Computed values

Formula & Symmetry & Case & Functional & Remark & Result \\
\hline
Cs$_{2}$AgGaBr$_{4}$Cl$_{2}$ & I4/mmm, tetragonal & (112) face & r2SCAN+rVV10 & - & ionization potential 6.20 eV \\
CaBi & Fm$\bar{3}$m, cubic & - & rev-vdW-DF2 & - & formation energy from the elements -0.60 eV atom⁻¹ \\
MnScGaS$_{4}$ & Pnma, orthorhombic & - & r2SCAN & - & 58.4 nm reflectivity calculated with time-dependent DFT 8.5 %; 30.4 nm reflectivity calculated with time-dependent DFT 0.30 %; inverse absorption coefficient α⁻¹ at 58.4 nm from time-dependent density functional theory 18.1 nm; inverse absorption coefficient α⁻¹ at 30.4 nm from time-dependent density functional theory 30.3 nm \\
Ni$_{2}$RhIr$_{2}$ & C2/m, monoclinic & - & r2SCAN & - & bulk elastic modulus 283 GPa \\
HgGa2Se2 & P-6m2 & - & r2SCAN+rVV10 & - & atomic volume 26.3 A^3/atom \\
Ba$_{2}$MgB$_{2}$N$_{4}$ & I$\bar{4}$2d, tetragonal & - & PBEsol & - & ρ$_{calc}$ 4.15 g/cm³; energy above the lowest-energy combination of other phases 79 meV atom⁻¹ \\
HfTiTa2Al3 & P-6m2 & - & r2SCAN, Reuss's bound at 300 K & - & Reuss bulk modulus K$_{R}$ at 300 K (r2SCAN) 145.6 GPa \\
LiVO$_{3}$ (lithium metavanadate) & P2$_{1}$/c, monoclinic & - & r2SCAN & - & atomic volume 11.7 A^3/atom \\
ordered Bi$_{2}$Se$_{2.5}$S$_{0.5}$ & P2$_{1}$/m, monoclinic & (201) face & r2SCAN+rVV10 & - & E$_{surf}$ 0.35 J/m2 \\
NaCa2ScO4 & Cmmm & - & r2SCAN & - & formation energy from the elements -3.16 eV atom⁻¹ \\
BePO$_{2}$N & Cc, monoclinic & - & r2SCAN & - & G-modulus 94 GPa; elastic modulus 217 GPa \\
Bi8TiF6 & P4/nmm & - & r2SCAN & - & formation energy from the elements -1.63 eV atom⁻¹ \\
Ta$_{2}$H$_{3}$ & R$\bar{3}$c, rhombohedral & - & r2SCAN & - & G-modulus 71 GPa; elastic modulus 192 GPa \\
tetragonal Tl₂BaSnSe₄ & P-42₁c, tetragonal & - & r2SCAN+rVV10 & - & magnetization M 0.00 Bohr magnetons per atom \\
MgCdSb4 & F222 & temperature: 600, bands: hse06, carriers: electrons, doping: 19 & AMSET without the carriers' screening of phonons (r2SCAN's bands fitted to HSE06's, with spin-orbit coupling) & - & relative contribution of polar optical phonons to electron scattering in the pure crystal at 600 K 82 %; intrinsic electron–polar-phonon scattering rate at 600 K 36.6 per ps; electron conductivity σ$_{n}$ at 600 K (10¹⁹ electrons/cm³, AMSET) 239 S/cm; AMSET thermopower at n = 10¹⁹ cm⁻³ and T = 600 K -224 μV K⁻¹ \\
Sn3TeSe2 & Pnma & temperature: 600, bands: hse06, carriers: electrons, doping: 19 & phonons at Γ and the response to a field (r2SCAN+rVV10) & - & static permittivity entered in the AMSET transport calculation 32.0; effective POP energy 20 meV \\
K$_{4}$AuO & Cmcm, orthorhombic & (010) face & r2SCAN+rVV10 & - & work function 2.57 eV \\
CuPdO$_{3}$ & C2/m, monoclinic & - & r2SCAN+U & - & formation energy from the elements -0.66 eV atom⁻¹ \\
SrPt$_{2}$AuO$_{6}$ & Cmmm, orthorhombic & - & r2SCAN & - & G-modulus 46 GPa; elastic modulus 128 GPa \\
LiBiGeS$_{4}$ & P4/nnc, tetragonal & - & r2SCAN+rVV10 & - & atomic volume 22.5 A^3/atom \\
As$_{2}$Se$_{2}$S & P2$_{1}$/c, monoclinic & - & r2SCAN+rVV10 & - & atomic volume 25.5 A^3/atom \\
Li$_{3}$Cu$_{2}$Zn$_{4}$ & P$\bar{3}$m1, trigonal & - & r2SCAN & - & atomic volume 13.0 A^3/atom \\
Ta2Nb6O & I4/mmm & - & r2SCAN & - & bulk elastic modulus 203 GPa \\
ZrHI3 & Ima2 & - & HSE06 & - & theoretical E$_{g}$ 2.74 eV \\
LiCoSiO$_{4}$ & P4$_{1}$22, tetragonal & temperature: 300 & Boltzmann equation in PET-MAD, on a structure that the potential relaxed and DFT didn't & - & off-diagonal share of the lattice thermal conductivity at 300 K in an MLIP-based BTE calculation 1.49 %; relative contribution of four-phonon processes to the scattering of heat-carrying modes at 300 K, from the Boltzmann transport equation with a machine-learned potential 1.4 %; MFP below which phonons contribute 50% of κ$_{lat}$ at 300 K (ML potential, BTE) 115.4 nm; lattice thermal conductivity κ$_{a}$ at 300 K (Boltzmann transport, ML potential) 35.87 W m-1 K-1; lattice thermal conductivity along the b axis at 300 K from the Boltzmann transport equation with a machine-learning potential 35.87 W m-1 K-1; lattice thermal conductivity κ$_{L}$ in the c direction at 300 K from the phonon BTE with a machine learning interatomic potential 35.44 W m-1 K-1 \\
ordered Sn$_{0.75}$Ge$_{0.25}$ & C2, monoclinic & - & r2SCAN & without spin-orbit coupling & theoretical E$_{g}$ 0.07 eV \\
Dy9S8F11 & P63/mmc & - & r2SCAN+rVV10 with independent particles and HSE06's gap & - & Abbe no. 21.1; spread in the absorption edge across light polarizations 0.02 eV; high-frequency dielectric constant ε$_{∞}$ in the independent-particle approximation 4.87; photovoltaic efficiency limit for an absorber thickness of 500 nm 1.9 %; absorption coefficient at 589 nm 0.00 per μm \\
LiCaO & P4/nmm, tetragonal & - & r2SCAN, from the optical spectrum & - & plasma frequency of the Drude term 3.32 eV \\
monoclinic SrPbLa₂Ga₂O₈ & P2₁, monoclinic & - & r2SCAN & - & atomic volume 15.1 A^3/atom \\
V$_{2}$CH & R$\bar{3}$m, rhombohedral & (0001) face & r2SCAN & - & work function 4.66 eV \\
Sr$_{2}$TiTaO$_{6}$ & Fm$\bar{3}$m, cubic & - & r2SCAN & - & magnetization M 0.00 Bohr magnetons per atom \\
perovskite strontium hafnium sulfide & Pnma, orthorhombic & gap: G0W0, wavelength: 248, thickness: 500 & an independent-particle absorption spectrum (r2SCAN+rVV10, shifted to G0W0's gap) & - & theoretical absorption onset relative to the band gap 0.05 eV; refractive index at 248 nm 2.24; Δn(248 nm) 0.204 \\